Relaxed structures from a DFT study of a Si vacancy near the interface of HfO2/SiO2 on Si0.75Ge0.25(001) strained to Si

They can include metastable forms and reference structures, such as a clean host or a free molecule. Learned potentials proposed many of the starting structures, and made any amorphous part.

A periodic cell (Ge22H4Hf33O130Si99, net moment 2 μB), relaxed in r2SCAN:
288
Lattice="10.8885 0 0 0 10.8885 0 1.0626 -0.3853 38.1647" pbc="T T T"
O 2.853 2.736 0.084
O 8.316 8.119 0.131
Si 4.054 3.838 0.231
Si 9.482 9.253 0.207
Si 1.599 1.727 0.334
Si 1.992 7.01 0.311
Si 4.069 9.354 0.29
Si 7.211 6.965 0.407
Si 7.518 1.781 0.504
Si 9.161 3.553 0.508
Ge 2.828 0.03 1.547
Si 0.244 8.111 1.503
Si 5.686 2.756 1.618
Ge 5.595 8.162 1.645
Si 8.533 0.032 1.659
Ge 8.309 5.372 1.742
Si 3.064 5.454 1.67
Ge 0.082 2.73 1.792
Si 4.297 1.357 2.939
Si 9.816 6.765 2.967
Si 1.512 9.497 2.967
Ge 7.027 9.592 2.981
Si 6.923 4.076 3.143
Ge 1.568 4.152 3.061
Si 4.338 6.78 3.108
Si 9.79 1.276 3.209
Si 5.602 0.029 4.386
Ge 2.938 2.634 4.45
Si 8.349 2.694 4.448
Ge 8.405 8.14 4.358
Si 2.907 8.184 4.364
Si 5.642 5.449 4.522
Si 0.206 5.487 4.46
Si 0.29 10.809 4.51
Si 4.221 9.582 5.729
Si 6.947 1.376 5.775
Si 4.27 4.072 5.809
Si 9.756 4.063 5.79
Si 7.022 6.83 5.815
Si 1.562 6.858 5.764
Si 9.732 9.505 5.78
Si 1.69 1.169 5.944
Ge 8.35 0.01 7.136
Si 5.595 2.704 7.138
Si 0.264 2.668 7.186
Ge 2.905 5.475 7.158
Si 8.409 5.469 7.187
Ge 0.228 8.207 7.189
Si 5.607 8.244 7.159
Ge 1.681 9.806 8.347
Ge 4.213 1.35 8.528
Si 9.719 1.382 8.535
Ge 6.951 4.106 8.512
Si 4.294 6.848 8.529
Si 1.532 4.119 8.553
Si 9.731 6.834 8.583
Si 6.994 9.548 8.554
Si 5.674 0.036 9.921
Si 11.053 0.012 9.873
Ge 8.332 2.724 9.94
Si 2.926 2.824 9.914
Si 5.612 5.487 9.926
Si 11.083 5.477 9.937
Si 8.354 8.199 9.93
Ge 2.94 8.28 9.867
Si 1.531 1.416 11.124
Si 9.686 4.138 11.269
Si 6.974 6.842 11.269
Si 1.552 6.875 11.273
Si 4.359 9.578 11.272
Si 9.694 9.568 11.326
Si 6.98 1.366 11.383
Si 4.295 4.146 11.353
Ge 2.945 0.129 12.495
Ge 11.037 2.681 12.539
Ge 8.319 5.494 12.687
Si 2.961 5.588 12.672
Ge 5.666 8.199 12.735
Si 11.082 8.207 12.665
Si 8.325 -0.005 12.777
Si 5.643 2.756 12.753
Ge 1.547 4.115 13.857
Si 1.633 9.619 13.865
Si 9.747 1.338 14.055
Si 4.269 1.355 14.066
Si 9.73 6.872 14.066
Si 6.97 4.12 14.154
Si 4.219 6.932 14.181
Ge 7.02 9.542 14.33
Si 2.622 2.537 15.213
Si 10.902 5.233 15.224
Si 0.531 0.201 15.288
Si 8.696 2.985 15.318
Si 3.243 8.792 15.345
Si 5.824 5.774 15.443
Si 5.041 10.442 15.388
Si 8.238 7.852 15.618
O 1.543 1.415 15.72
O 9.804 4.118 15.791
O 7.048 6.768 15.876
H 0.779 5.839 16.334
O 3.047 3.329 16.566
O 8.163 2.21 16.657
O 11.18 10.274 16.699
H 5.288 -0.018 16.796
O 2.458 8.666 16.816
O 5.11 5.421 16.869
O 8.882 8.086 17.118
Si 1.26 9.381 17.671
Si 2.581 3.393 18.113
O 6.462 3.555 18.052
Si 7.85 2.725 18.159
O 1.057 3.989 18.23
O 10.021 5.922 18.161
Si 5.305 4.662 18.273
Si 9.772 7.512 18.357
O 11.201 8.269 18.369
O 2.669 1.913 18.731
O 9.216 3.478 18.65
O 3.816 4.228 18.787
Si 10.492 4.501 18.806
O 1.949 10.276 18.831
O 7.45 1.505 19.118
O 5.938 5.584 19.448
Si 2.056 0.768 19.675
O 8.995 7.75 19.791
O 11.443 1.285 20.047
O 6.658 10.078 20.139
Si 7.524 0.553 20.41
O 10.718 4.74 20.379
O 9.118 0.259 20.604
O 2.92 0.58 21.024
Si 6.38 5.19 20.96
Si 10.383 1.035 21.215
O 7.824 4.531 21.231
Si 9.187 7.993 21.387
Hf 5.992 8.801 21.466
O 5.277 4.156 21.59
O 6.377 6.661 21.669
O 7.062 1.22 21.8
O 3.245 5.755 21.821
O 10.358 8.953 21.752
Hf 9.709 4.464 21.986
O 4.144 8.228 22.045
O 10.024 2.417 22.061
O 9.312 6.58 22.236
O 7.847 8.574 22.215
O 2.845 3.139 22.322
Si 3.883 4.363 22.347
O 1.544 7.695 22.309
O 11.041 0.28 22.493
Si 3.007 7.182 22.53
O 5.386 10.275 22.733
Hf 3.14 1.03 22.937
O 11.286 4.81 23.304
Hf 0.688 9.231 23.285
O 2.58 9.954 23.444
Hf 7.573 6.633 23.492
Hf 6.572 0.846 23.689
O 4.893 1.95 23.741
O 1.587 1.809 23.891
O 3.834 4.596 24.006
O 6.464 5.002 23.978
Hf 10.43 1.535 24.116
O 8.853 4.859 24.107
O 8.403 1.975 24.164
O 3.339 7.202 24.205
O 5.873 7.609 24.204
Hf 1.841 3.823 24.33
Hf 4.433 9.19 24.285
O 11.456 7.822 24.819
Hf 10.423 6.026 24.892
O 8.723 7.444 24.948
O 10.632 10.597 24.892
O 6.218 10.14 25.046
Hf 5.033 5.915 25.144
O 3.712 0.324 25.221
Hf 7.497 3.6 25.171
O 10.994 3.065 25.416
O 1.373 5.473 25.625
O 6.574 1.664 25.701
Hf 4.535 2.187 25.879
O 2.711 3.003 26.056
O 5.581 4.002 26.088
Hf 2.15 7.308 26.168
O 3.711 8.762 26.189
O 6.695 6.26 26.484
O 3.752 6.012 26.667
O 8.601 9.757 26.681
O 9.783 5.983 26.767
Hf 6.816 -0.258 26.912
Hf 8.293 7.574 26.943
Hf 10.519 10.41 26.947
O 1.453 0.764 27.01
O 1.276 9.108 27.029
O 7.99 3.744 27.065
Hf 3.017 10.461 27.066
O 9.921 1.442 27.191
Hf 0.934 2.704 27.313
O 4.688 0.878 27.513
O 6.491 8.805 27.716
Hf 6.504 4.902 28.051
O 1.937 6.89 28.23
O 9.967 7.929 28.183
O 7.262 1.119 28.347
O 10.385 3.9 28.36
Hf 8.872 2.481 28.536
O 2.236 3.775 28.478
O 4.9 3.653 28.614
Hf 3.372 5.458 28.651
O 8.017 6.157 28.709
Hf 9.95 5.84 28.91
O 5.217 6.375 29.006
O 2.767 9.704 29.029
O 10.615 10.32 29.032
Hf 0.827 8.497 29.137
Hf 5.593 1.864 29.362
O 0.918 1.853 29.509
Hf 5.761 8.314 29.549
O 7.293 3.453 29.563
O 5.405 10.468 29.82
O 3.724 1.49 30.055
O 11.063 6.92 30.274
O 9.27 1.862 30.431
Hf 2.353 2.953 30.358
O 2.899 5.096 30.539
O 7.377 8.188 30.528
Hf 10.894 0.473 30.744
Hf 3.603 10.345 30.682
O 9.533 4.646 30.897
O 0.912 9.344 31.046
O 4.401 8.453 31.052
O 5.848 2.483 31.398
Hf 7.924 3.223 31.553
O 1.942 0.836 31.761
O 1.051 3.668 31.813
Si 10.572 4.483 32.116
Si 7.705 8.387 32.098
O 3.5 3.362 32.229
O 7.067 4.909 32.229
Hf 11.158 7.85 32.301
O 9.877 0.076 32.436
O 2.388 7.193 32.422
O 9.166 7.826 32.364
O 7.457 9.935 32.472
Hf 2.509 5.164 32.617
Si 4.828 2.579 32.673
O 7.803 1.688 32.792
O 11.229 5.794 32.781
O 6.495 7.572 32.914
O 3.204 9.816 32.863
O 4.255 1.095 33.041
Si 8.404 0.228 33.082
O 4.719 5.923 33.098
Hf 4.047 7.931 33.124
Si 2.741 0.455 33.15
O 9.751 3.567 33.217
Si 6.369 5.918 33.244
O 5.437 3.294 34.008
O 11.195 8.698 34.095
O 1.918 0.76 34.469
O 2.432 5.163 34.579
O 8.261 0.041 34.706
O 7.181 5.815 34.657
Si 9.974 3.412 34.878
O 3.414 7.573 34.984
O 11.502 2.865 35.215
O 8.786 2.482 35.422
O 9.633 4.889 35.424
O 9.256 7.444 35.4
O 3.484 2.516 35.487
Si 5.111 2.772 35.536
Si 10.755 8.111 35.525
Si 1.95 1.941 35.59
Si 8.483 6.036 35.616
Si 2.435 6.41 35.606
Si 7.806 1.213 35.721
O 6.193 1.541 35.675
O 11.818 6.948 35.888
O 5.442 3.766 36.789
O 10.814 9.186 36.775
O 1.849 1.254 37.054
O 2.837 5.822 37.073
O 7.867 5.96 37.118
O 8.134 0.745 37.225
H 5.773 9.53 37.236
H 10.731 3.595 37.355
O 4.031 7.849 38.002

A periodic cell (Ge22H4Hf33O130Si99, charge +1, net moment 1 μB), relaxed in r2SCAN:
288
Lattice="10.8885 0 0 0 10.8885 0 1.0626 -0.3853 38.1647" pbc="T T T"
O 2.836 2.712 0.116
Si 4.038 3.812 0.24
O 8.308 8.095 0.166
Si 9.465 9.236 0.212
Si 1.58 1.704 0.331
Si 1.967 6.971 0.315
Si 4.048 9.327 0.29
Si 7.199 6.941 0.405
Si 7.496 1.761 0.504
Si 9.143 3.531 0.511
Si 0.23 8.094 1.51
Ge 2.811 0.007 1.551
Si 5.663 2.728 1.637
Ge 5.574 8.137 1.646
Si 8.502 0.013 1.674
Ge 8.291 5.348 1.747
Si 3.037 5.415 1.691
Ge 0.062 2.698 1.796
Si 4.271 1.319 2.96
Si 9.801 6.744 2.958
Si 1.501 9.48 2.975
Ge 6.995 9.56 2.986
Ge 1.554 4.088 3.091
Si 6.904 4.054 3.145
Si 4.326 6.752 3.107
Si 9.764 1.258 3.214
Si 5.576 0.011 4.423
Si 8.332 2.682 4.45
Si 0.186 5.461 4.45
Ge 8.38 8.108 4.352
Si 2.888 8.155 4.37
Ge 2.919 2.565 4.516
Si 5.621 5.424 4.525
Si 0.252 10.78 4.51
Si 4.29 9.45 5.737
Si 6.944 1.362 5.783
Si 4.255 4.051 5.819
Si 9.727 4.064 5.784
Si 1.546 6.822 5.755
Si 7.021 6.791 5.809
Si 9.694 9.478 5.766
Si 1.571 1.126 6.028
Ge 8.347 0 7.139
Si 5.62 2.724 7.138
Si 0.207 2.704 7.204
Ge 2.9 5.467 7.161
Si 8.418 5.473 7.194
Ge 0.214 8.197 7.155
Si 5.654 8.188 7.191
Ge 1.691 9.866 8.171
Si 9.696 1.393 8.538
Ge 6.968 4.119 8.523
Si 4.296 6.83 8.534
Ge 4.286 1.391 8.559
Si 1.533 4.115 8.557
Si 9.745 6.835 8.588
Si 7.012 9.539 8.567
Si 11.093 0.043 9.823
Ge 2.953 8.344 9.798
Si 5.704 0.04 9.933
Si 2.939 2.835 9.918
Si 5.622 5.49 9.941
Si 11.099 5.486 9.939
Si 8.377 8.2 9.938
Ge 8.335 2.736 9.96
Si 1.552 1.421 11.115
Si 1.567 6.916 11.235
Si 9.7 4.15 11.273
Si 6.989 6.848 11.274
Si 4.365 9.595 11.26
Si 9.737 9.578 11.297
Si 6.995 1.377 11.397
Si 4.309 4.153 11.361
Ge 2.959 0.14 12.5
Ge 11.048 2.685 12.537
Si 2.974 5.621 12.649
Ge 8.329 5.499 12.699
Ge 5.67 8.206 12.726
Si 11.102 8.22 12.658
Si 8.357 0.003 12.76
Si 5.653 2.763 12.765
Ge 1.562 4.136 13.831
Si 1.648 9.629 13.863
Si 9.761 1.343 14.051
Si 4.279 1.366 14.072
Si 9.749 6.883 14.06
Si 6.98 4.126 14.165
Si 4.229 6.944 14.178
Ge 7.037 9.549 14.312
Si 2.632 2.562 15.209
Si 10.919 5.241 15.219
Si 0.544 0.212 15.288
Si 8.708 2.986 15.325
Si 3.257 8.806 15.349
Si 5.83 5.784 15.449
Si 5.063 10.452 15.385
Si 8.255 7.862 15.616
O 1.543 1.441 15.691
O 9.821 4.123 15.768
O 7.059 6.782 15.851
H 0.805 5.839 16.325
O 3.039 3.356 16.557
O 8.184 2.204 16.656
O 11.199 10.287 16.692
H 5.326 -0.008 16.789
O 2.469 8.678 16.809
O 5.115 5.446 16.869
O 8.893 8.097 17.109
Si 1.272 9.392 17.676
O 6.466 3.563 18.003
Si 2.58 3.406 18.114
O 10.032 5.933 18.142
Si 7.852 2.733 18.158
O 1.058 4.002 18.224
Si 5.314 4.667 18.27
Si 9.78 7.519 18.359
O 11.21 8.278 18.356
O 9.216 3.496 18.634
O 2.668 1.919 18.715
O 3.824 4.234 18.776
Si 10.493 4.514 18.809
O 1.963 10.288 18.826
O 7.438 1.526 19.122
O 5.957 5.575 19.443
Si 2.063 0.78 19.678
O 9 7.756 19.784
O 0.56 1.29 20.042
O 6.656 10.088 20.135
Si 7.523 0.562 20.411
O 10.715 4.756 20.376
O 9.121 0.273 20.583
O 2.932 0.593 21.02
Si 6.385 5.193 20.965
Si 10.383 1.042 21.21
O 7.827 4.531 21.23
Si 9.19 8.001 21.385
Hf 5.992 8.813 21.47
O 5.278 4.162 21.587
O 6.381 6.668 21.663
O 10.365 8.959 21.737
O 7.069 1.222 21.804
O 3.247 5.761 21.818
Hf 9.711 4.471 21.994
O 4.144 8.233 22.039
O 10.025 2.426 22.053
O 9.311 6.587 22.231
O 7.851 8.584 22.21
O 2.849 3.144 22.321
Si 3.884 4.369 22.349
O 1.545 7.7 22.306
O 11.035 0.284 22.489
Si 3.009 7.187 22.528
O 5.383 10.284 22.734
Hf 3.145 1.037 22.941
O 11.288 4.817 23.304
Hf 0.689 9.235 23.281
O 2.579 9.961 23.439
Hf 7.573 6.641 23.493
Hf 6.573 0.852 23.695
O 4.894 1.957 23.745
O 1.586 1.813 23.888
O 3.835 4.603 24.006
O 6.465 5.01 23.978
Hf 10.43 1.539 24.113
O 8.855 4.864 24.102
O 8.403 1.983 24.163
O 3.34 7.209 24.204
O 5.873 7.616 24.201
Hf 1.842 3.828 24.331
Hf 4.43 9.196 24.287
O 11.456 7.826 24.817
Hf 10.423 6.03 24.894
O 8.723 7.447 24.949
O 10.633 10.602 24.89
O 6.216 10.145 25.048
Hf 5.033 5.922 25.145
O 3.71 0.329 25.221
Hf 7.497 3.605 25.173
O 10.993 3.069 25.415
O 1.373 5.476 25.627
O 6.575 1.668 25.705
Hf 4.535 2.192 25.884
O 2.71 3.007 26.056
O 5.581 4.007 26.088
Hf 2.149 7.311 26.169
O 3.709 8.766 26.189
O 6.693 6.263 26.486
O 3.751 6.017 26.669
O 8.601 9.758 26.682
O 9.78 5.983 26.769
Hf 6.817 -0.258 26.915
Hf 8.291 7.575 26.946
Hf 10.519 10.414 26.945
O 1.452 0.768 27.013
O 1.272 9.11 27.03
O 7.987 3.745 27.068
Hf 3.016 10.465 27.068
O 9.919 1.445 27.193
Hf 0.929 2.707 27.311
O 4.685 0.88 27.516
O 6.493 8.805 27.722
Hf 6.499 4.902 28.051
O 1.93 6.888 28.231
O 9.963 7.926 28.188
O 7.258 1.117 28.35
O 10.381 3.9 28.366
Hf 8.867 2.481 28.537
O 2.232 3.774 28.481
O 4.895 3.65 28.612
Hf 3.366 5.459 28.65
O 8.013 6.154 28.712
Hf 9.945 5.84 28.911
O 5.211 6.373 29.009
O 2.763 9.7 29.03
O 10.612 10.319 29.032
Hf 0.823 8.496 29.137
Hf 5.588 1.863 29.361
O 0.912 1.852 29.517
O 7.286 3.449 29.567
Hf 5.758 8.311 29.551
O 5.398 10.461 29.821
O 3.721 1.487 30.063
O 11.056 6.921 30.283
O 9.261 1.857 30.436
Hf 2.349 2.95 30.358
O 2.893 5.097 30.542
O 7.372 8.183 30.536
Hf 10.887 0.471 30.743
Hf 3.597 10.339 30.681
O 9.524 4.639 30.909
O 0.909 9.342 31.05
O 4.399 8.449 31.062
O 5.844 2.475 31.406
Hf 7.917 3.217 31.552
O 1.938 0.832 31.767
O 1.048 3.668 31.819
Si 10.567 4.479 32.123
Si 7.697 8.386 32.104
O 3.496 3.362 32.234
O 7.062 4.901 32.239
Hf 11.149 7.846 32.296
O 9.873 0.069 32.442
O 2.38 7.193 32.431
O 9.158 7.827 32.38
O 7.447 9.934 32.478
Hf 2.502 5.163 32.612
Si 4.822 2.577 32.677
O 7.802 1.689 32.809
O 11.22 5.792 32.788
O 6.489 7.568 32.924
O 3.202 9.813 32.874
Si 8.4 0.224 33.083
O 4.248 1.099 33.062
O 4.711 5.919 33.105
Hf 4.041 7.928 33.124
Si 2.737 0.451 33.153
O 9.754 3.561 33.231
Si 6.361 5.915 33.246
O 5.426 3.291 34.02
O 11.192 8.685 34.106
O 1.91 0.755 34.474
O 2.417 5.154 34.583
O 8.259 0.033 34.712
O 7.172 5.809 34.665
Si 9.968 3.404 34.884
O 3.412 7.562 34.999
O 11.494 2.859 35.24
O 8.785 2.474 35.446
O 9.626 4.878 35.444
O 9.25 7.434 35.424
O 3.476 2.507 35.516
Si 5.103 2.761 35.539
Si 10.752 8.099 35.529
Si 1.941 1.933 35.591
Si 8.475 6.025 35.615
Si 2.429 6.4 35.605
Si 7.8 1.204 35.719
O 6.187 1.534 35.688
O 11.818 6.947 35.92
O 5.431 3.745 36.811
O 10.793 9.175 36.791
O 1.835 1.235 37.059
O 2.826 5.794 37.079
O 7.852 5.946 37.123
O 8.115 0.729 37.231
H 5.747 9.498 37.233
H 10.723 3.584 37.368
O 4.012 7.814 38.036

A periodic cell (Ge22H4Hf33O130Si99), relaxed in r2SCAN:
288
Lattice="10.8885 0 0 0 10.8885 0 1.0626 -0.3853 38.1647" pbc="T T T"
O 2.859 2.72 0.097
O 8.323 8.109 0.151
Si 9.488 9.244 0.227
Si 1.602 1.716 0.346
Si 4.058 3.822 0.252
Si 1.984 6.983 0.335
Si 4.054 9.343 0.297
Si 7.213 6.959 0.416
Si 7.525 1.769 0.528
Si 9.167 3.538 0.53
Si 0.249 8.104 1.53
Ge 2.825 0.018 1.569
Si 5.683 2.734 1.644
Ge 5.587 8.161 1.646
Si 8.549 0.025 1.695
Si 3.054 5.425 1.706
Ge 8.307 5.363 1.75
Ge 0.09 2.71 1.813
Si 4.284 1.34 2.976
Si 9.818 6.747 2.971
Si 1.512 9.499 3.003
Ge 7.022 9.575 2.984
Ge 1.591 4.082 3.119
Si 4.34 6.78 3.117
Si 6.926 4.064 3.151
Si 9.825 1.255 3.251
Si 5.614 0.032 4.412
Si 8.363 2.685 4.447
Ge 8.393 8.122 4.352
Si 2.899 8.179 4.395
Si 5.635 5.441 4.52
Si 0.21 5.461 4.455
Ge 2.926 2.548 4.561
Si 0.324 10.804 4.589
Si 4.321 9.495 5.737
Si 6.961 1.392 5.784
Si 9.766 4.045 5.793
Si 4.279 4.064 5.813
Si 1.544 6.834 5.769
Si 7.035 6.799 5.808
Si 9.708 9.483 5.767
Si 1.727 1.038 6.202
Ge 8.347 0.004 7.131
Si 0.245 2.672 7.215
Si 5.631 2.743 7.151
Ge 2.899 5.463 7.153
Si 8.419 5.452 7.186
Si 5.655 8.196 7.188
Ge 11.041 8.15 7.176
Ge 1.59 9.831 8.15
Ge 4.143 1.318 8.296
Si 9.693 1.388 8.541
Ge 6.965 4.126 8.515
Si 4.279 6.841 8.524
Si 1.529 4.117 8.561
Si 9.7 6.805 8.592
Si 6.995 9.557 8.562
Si 11.049 0.002 9.832
Si 5.619 0.091 9.831
Si 2.955 2.789 9.845
Ge 2.909 8.35 9.769
Si 5.602 5.489 9.926
Si 11.082 5.479 9.94
Si 8.345 8.2 9.933
Ge 8.319 2.733 9.95
Si 1.541 1.411 11.068
Si 1.553 6.916 11.223
Si 4.345 9.611 11.202
Si 6.946 1.363 11.347
Si 4.281 4.127 11.32
Si 9.687 4.138 11.268
Si 6.962 6.844 11.263
Si 9.696 9.571 11.306
Ge 2.937 0.132 12.467
Ge 11.046 2.671 12.511
Si 2.954 5.603 12.623
Si 11.081 8.215 12.649
Si 8.31 0.004 12.739
Si 5.632 2.759 12.736
Ge 8.31 5.496 12.684
Ge 5.641 8.22 12.693
Ge 1.548 4.126 13.819
Si 1.628 9.63 13.846
Si 9.739 1.337 14.024
Si 4.256 1.359 14.043
Si 9.73 6.877 14.05
Si 6.96 4.117 14.146
Si 4.209 6.94 14.148
Ge 7.009 9.549 14.297
Si 2.614 2.551 15.189
Si 10.901 5.232 15.199
Si 0.522 0.212 15.268
Si 8.694 2.982 15.301
Si 3.236 8.8 15.324
Si 5.815 5.783 15.423
Si 5.034 10.448 15.365
Si 8.233 7.86 15.598
O 1.518 1.442 15.693
O 9.805 4.116 15.767
O 7.042 6.777 15.849
H 0.783 5.828 16.31
O 3.039 3.336 16.547
O 8.178 2.201 16.646
O 11.181 10.289 16.684
H 5.284 -0.015 16.773
O 2.454 8.677 16.797
O 5.105 5.442 16.854
O 8.872 8.089 17.103
Si 1.258 9.393 17.654
O 6.47 3.569 18.007
Si 7.853 2.733 18.141
Si 2.581 3.399 18.096
O 10.025 5.932 18.149
O 1.059 3.998 18.222
Si 5.309 4.668 18.251
Si 9.768 7.521 18.342
O 11.195 8.282 18.35
O 9.217 3.489 18.634
O 2.666 1.918 18.718
O 3.823 4.228 18.766
Si 10.493 4.51 18.795
O 1.946 10.283 18.82
O 7.44 1.53 19.12
O 5.944 5.577 19.437
Si 2.056 0.775 19.665
O 8.996 7.758 19.781
O 11.445 1.292 20.044
O 6.656 10.092 20.136
Si 7.522 0.569 20.405
O 10.714 4.746 20.37
O 9.117 0.273 20.591
O 2.922 0.588 21.015
Si 6.381 5.193 20.952
Si 10.382 1.042 21.21
O 7.825 4.536 21.23
Si 9.189 7.999 21.378
Hf 5.993 8.81 21.461
O 5.278 4.163 21.587
O 6.376 6.666 21.66
O 10.36 8.957 21.747
O 7.065 1.227 21.801
O 3.247 5.762 21.821
Hf 9.712 4.471 21.981
O 4.147 8.235 22.048
O 10.025 2.424 22.058
O 9.312 6.586 22.229
O 7.847 8.579 22.206
O 2.848 3.146 22.32
Si 3.885 4.37 22.347
O 1.547 7.701 22.309
O 11.036 0.284 22.49
Si 3.01 7.188 22.531
O 5.39 10.28 22.732
Hf 3.142 1.036 22.929
O 11.287 4.815 23.303
Hf 0.689 9.237 23.282
O 2.581 9.962 23.441
Hf 7.573 6.636 23.486
Hf 6.574 0.851 23.69
O 4.892 1.952 23.741
O 1.589 1.813 23.886
O 3.836 4.602 24.006
O 6.465 5.007 23.98
Hf 10.432 1.541 24.113
O 8.855 4.864 24.105
O 8.405 1.98 24.165
O 3.34 7.207 24.206
O 5.875 7.611 24.205
Hf 1.843 3.827 24.33
Hf 4.434 9.194 24.285
O 11.457 7.828 24.819
Hf 10.424 6.031 24.891
O 8.721 7.445 24.946
O 10.637 10.604 24.894
O 6.221 10.144 25.047
Hf 5.036 5.919 25.147
O 3.715 0.325 25.226
Hf 7.499 3.605 25.174
O 10.998 3.067 25.418
O 1.374 5.477 25.624
O 6.575 1.668 25.701
Hf 4.536 2.188 25.88
O 2.713 3.007 26.056
O 5.582 4.005 26.09
Hf 2.151 7.311 26.171
O 3.713 8.764 26.189
O 6.696 6.263 26.489
O 3.753 6.015 26.67
O 8.605 9.759 26.682
O 9.784 5.987 26.767
Hf 6.82 -0.255 26.913
Hf 8.296 7.575 26.944
Hf 10.524 10.415 26.949
O 1.459 0.768 27.017
O 1.278 9.111 27.033
O 7.991 3.746 27.068
Hf 3.022 10.463 27.071
O 9.926 1.445 27.198
Hf 0.937 2.707 27.315
O 4.691 0.881 27.517
O 6.495 8.81 27.723
Hf 6.506 4.904 28.056
O 1.937 6.89 28.233
O 9.969 7.93 28.187
O 7.264 1.122 28.348
O 10.387 3.903 28.364
Hf 8.874 2.484 28.541
O 2.241 3.776 28.482
O 4.903 3.656 28.62
Hf 3.374 5.461 28.656
O 8.02 6.158 28.714
Hf 9.953 5.844 28.914
O 5.219 6.379 29.011
O 2.772 9.704 29.035
O 10.62 10.321 29.036
Hf 0.829 8.498 29.143
Hf 5.597 1.866 29.367
O 0.921 1.856 29.518
O 7.297 3.454 29.569
Hf 5.766 8.317 29.556
O 5.408 10.47 29.826
O 3.728 1.492 30.062
O 11.064 6.923 30.281
O 9.272 1.86 30.436
Hf 2.357 2.955 30.364
O 2.9 5.098 30.545
O 7.381 8.192 30.538
Hf 10.897 0.474 30.749
Hf 3.606 10.345 30.689
O 9.539 4.642 30.909
O 4.408 8.456 31.063
O 0.915 9.344 31.053
O 5.854 2.48 31.407
Hf 7.928 3.222 31.56
O 1.947 0.835 31.769
O 1.058 3.668 31.825
Si 10.578 4.482 32.127
Si 7.71 8.39 32.108
O 3.509 3.365 32.236
O 7.071 4.908 32.237
Hf 11.163 7.851 32.31
O 9.883 0.077 32.445
O 2.393 7.194 32.433
O 9.171 7.828 32.373
O 7.463 9.937 32.486
Hf 2.515 5.164 32.626
Si 4.835 2.579 32.684
O 7.811 1.69 32.803
O 11.234 5.796 32.789
O 6.501 7.572 32.924
O 3.208 9.815 32.874
O 4.259 1.096 33.05
Si 8.412 0.23 33.095
O 4.725 5.923 33.107
Hf 4.051 7.931 33.137
Si 2.745 0.455 33.158
O 9.761 3.567 33.232
Si 6.375 5.919 33.252
O 5.443 3.288 34.023
O 11.2 8.696 34.108
O 1.923 0.761 34.477
O 2.437 5.162 34.588
O 8.272 0.042 34.72
O 7.189 5.814 34.664
Si 9.982 3.411 34.893
O 3.422 7.567 34.999
O 11.511 2.865 35.232
O 8.796 2.48 35.44
O 9.639 4.888 35.441
O 9.262 7.443 35.413
O 3.492 2.511 35.503
Si 10.762 8.11 35.539
Si 1.957 1.938 35.602
Si 5.12 2.767 35.553
Si 8.489 6.035 35.626
Si 2.441 6.404 35.621
Si 7.818 1.21 35.74
O 6.205 1.539 35.694
O 11.825 6.947 35.901
O 5.447 3.758 36.811
O 10.818 9.179 36.795
O 1.855 1.244 37.064
O 2.833 5.807 37.089
O 7.866 5.961 37.126
O 8.149 0.738 37.244
H 5.74 9.519 37.234
H 10.739 3.57 37.375
O 4.025 7.822 38.03
